First-principles data

At the r²SCAN level, Ni-site Cu in the Σ5 (310)/[001] symmetric tilt GB of NiAl with the CsCl structure (1.29 solute atoms/nm²) (remark: not checked against measurements) shows a segregation energy from the same sort of site in bulk NiAl (negative if bound) (most stable site) of -0.26 eV.